First-principles data

crystal	space group	system	functional	remark	result
Mo3Si	Pm-3n	P trapped at a vacancy of Mo, P next to 6 Mo and 3 Si	DFT-r2SCAN	-	net Bader charge of phosphorus -0.89 e; V_Bader(P) 15.0 Å^3
clean monoclinic HfO2(-111) surface	-	P atom (in Cl2P; bonded to 2 Cl, and to O of the surface) of reacted PCl3 (split into Cl2P (on Hf and O) and Cl (on Hf)), adsorbate coverage of 0.76 per nm²	r²SCAN on r²SCAN+rVV10 geometries	other products may be lower	atoms-in-molecules (AIM) charge on P in the ground state 1.77 e; q_Bader(P) with the core hole (hole charge included) 1.51 e; gain in QTAIM electron population of the adsorbate due to the core hole (exaggerates the charge transfer) 0.51
GaP	-	interstitial H adjacent to O replacing P, charge +2, atom: P with 4 Ga at 2.31 to 2.42 Å, 2.8 Å from the defect	DFT-r2SCAN	-	QTAIM atomic charge of P in the ground state -0.81 e; change in P Bader charge relative to the perfect crystal -0.01 e
RhSi	Pnma	interstitial P, another low site, P takes a site of Si and pushes that atom out, P next to 6 Rh and 1 Si, host Si displaced off the lattice sites, 0.21 Å from the nearest ideal Si site	DFT-r2SCAN	-	net Bader charge of phosphorus -0.09 e; V_Bader(P) 12.9 Å^3
Zr-site P in amorphous Zr41Si11N48	-	site-averaged	DFT-r2SCAN	a learned potential made the glass	P Bader charge 1.57 e; P Bader volume 12.6 Å^3; magnetic moment of P 0 μ_B; NN distance around P 1.70 angstrom
HfSiO4	I41/amd	Al on Si's site next to P on Si's site, charge 0, atom: P with 4 O at 1.54 to 1.55 Å, part of the defect	DFT-r2SCAN	-	QTAIM atomic charge of P in the ground state 3.75 e